Computed values

With HSE06 on r2SCAN geometries, we obtain for an O atom (bonded to 2 In and 1 Zn at 1.87 to 2.05 Å) in amorphous InGaZnO4 (defect-free, quenched sample 5) (remark: such values missed their lab check; a learned potential made the glass) a ¹⁷O quadrupole coupling constant (C_Q) of 5.15 MHz.